Simulation summary

AM05 gives CCrNTi (space group R3m) a computed energy gap of 0.0 eV.